1. amorphous InGaZnO4, In atom (bonded to 6 O; 3.94 Å from the defect) at an O vacancy holding one H (charge -1; as H on metal; the missing O was bonded to 1 In, 1 Ga and 1 Zn; nearest metals Ga at 1.8 Å, Zn at 2.1 Å, In at 2.6 Å, Zn at 2.7 Å and Zn at 3.3 Å): r²SCAN (remark: such values missed their lab check, which had only other elements; a learned potential made the glass; it may ionize in a larger cell; metals trap two of the electrons, and in HSE06 such forms are almost never as stable as charge +1; includes a lasting rearrangement of the glass; the sign means little, as η is near 1) QCC C_Q for In-115 -211 MHz, EFG asymmetry parameter η 0.95
2. β-Ga<sub>2</sub>O<sub>3</sub> [C2/m], platinum substitutional on gallium, octahedral Ga site, charge +1: GGA-PBEsol Pt–O distance to the 4 nearest O neighbors 2.00 angstrom, Pt–O stretching force constant for the 4 nearest O neighbors 13.8 eV/Å², platinum–oxygen separation for the 5th to 6th closest neighbouring oxygen atoms 2.03 angstrom, bond-stretching force constant k between Pt and its 5th through 6th closest O atoms 11.4 eV/Å²
3. gaseous SiH2(OtBu), name: (tert-butoxo)dihydridosilicon: ωB97M-V//ωB97X-D3(BJ) energy change of the cation on relaxation from the neutral geometry -1.09 eV, ΔE<sub>relax</sub> (anion, neutral geometry → anion geometry) -0.73 eV
4. α-cristobalite SiO<sub>2</sub>(101) slab bearing 4.9 NH<sub>2</sub> per square nanometer of surface, band of the wag of NH2 bonded to Hf and Si (the lower in wavenumber of 2 such; one mode per cell) at the reacting site after the step N-H* + HfCl4 → N-HfCl3* + HCl, 1.6 nm² cell: GGA-PBEsol (remark: not checked against measurements; one of several forms of this termination; the product may have lower forms; rough, from few k-points) infrared band strength per cell, summed over the two in-plane axes 36 km/mol
5. bare copper(111), reaction Ru(tmm)(CO)3 → Ru(tmm)(CO)2* + CO* (Ru(tmm)(CO)3 = tricarbonyl(trimethylenemethane)ruthenium) at a full inhibitor layer of butylphosphonic acid (bound by BuPO3H2 → PC4H10O3* + ½ H2; 5.4 per nm²), 1.48 nm² cell: r²SCAN+rVV10 (remark: not checked against measurements; a product has no bond to the surface, and might desorb; a surface atom is drawn up, over an unknown barrier; the inhibitors move aside, over an unknown barrier) energy of the adsorbed products relative to the separated reactants 2.43 eV
6. interstitial H near SiO<sub>2</sub> on polar GaN faces, 2.2 Å into the GaN from interface 2, the N face, (000-1), of GaN against SiO2, bonded to 1 N at charge +1, bonded to 3 Ga at charge -1: HISS (remark: one site in one model; the same calculation in HSE06 missed its lab check) thermodynamic charge transition level ε(+1/-1) referenced to the GaN valence band maximum 3.49 eV
7. isolated neutral As–Tc atom pair, lowest electronic state found, relative to the separate atoms: scalar-relativistic ωB97M-V (remark: not checked against measurements) interatomic potential energy U(r) at r = 0.3 Å 8912.9 eV, interatomic potential energy U(r) at r = 0.35 Å 5960.5 eV, interatomic potential energy U(r) at r = 0.4 Å 4140.7 eV, interatomic potential energy U(r) at r = 0.45 Å 2998.8 eV, interatomic potential energy U(r) at r = 0.5 Å 2173.7 eV, interatomic potential energy U(r) at r = 0.6 Å 1144.9 eV
8. bare Rh(111), Al atom (in AlCl2; bonded to 2 Cl, and to 3 Rh of the surface) of reacted AlCl3 (split into AlCl2 (on Rh) and Cl (on Rh)), coverage 1.01 per nm²: r²SCAN+rVV10 (remark: other products may be lower) minimum Al–Cl bond length 2.10 angstrom, longest Al–Cl bond length 2.23 angstrom, smallest r(Al–Rh) to a substrate atom 2.38 angstrom, longest Al–Rh bond length to the surface 2.75 angstrom, vertical position with respect to the top non-H surface atom prior to adsorption 2.0 angstrom
9. amorphous In-Ga-Zn-O (In:Ga:Zn = 3:1:1), Zn atom (bonded to 4 O at 1.91 to 2.03 Å) (the higher in coupling of 2 such), defect-free, quenched sample 1: r²SCAN with semicore states (remark: such values missed their lab check; a learned potential made the glass; the sign means little, as η is near 1) ⁶⁷Zn NMR quadrupolar coupling parameter C_Q 15.0 MHz
10. α-Al2O3 [R-3c], C on Al's site next to interstitial O, charge -3, C1 symmetry, atom: the defect's O, with 1 C and 2 Al as neighbours: r²SCAN largest eigenvalue of the on-site force-constant matrix (all other atoms held fixed) 74.4 eV/Å², on-site force constant along the intermediate principal axis (all other atoms fixed) 26.6 eV/Å², on-site force constant along the softest direction (all other atoms fixed) 12.6 eV/Å²
11. gaseous CF3CF2CHF2, name: 1,1,1,2,2,3,3-heptafluoropropane: B2GP-PLYP-D3(BJ)//ωB97X-D3(BJ) vertical IP 13.02 eV, adiabatic IE 11.83 eV
12. 4H-SiC, boron substitutional on silicon, on the 2b site with 4 C neighbours at a mean 1.89 Å: HSE (remark: may be too deep; the host's gap may be too narrow; not checked against measurements) (-1/0) level relative to the valence band maximum 0.32 eV, (-1/0) level's depth below the conduction band minimum 2.82 eV [measured: SiC (4H, P63mc): defect level above the valence band = 650 meV (for B, acceptor, cubic site), defect level above the valence band = 285 meV (for B, acceptor)]